{"compound": "W", "space_group": "Im-3m", "system": "in shear on (123) along [11-1], other stresses relaxed", "method": "r2SCAN", "minimum W–W distance at maximum stress among atoms that are neighbors in the unstrained crystal [angstrom]": 2.68, "max. W-W interatomic distance at max. stress (zero-strain neighbor list) [angstrom]": 3.45}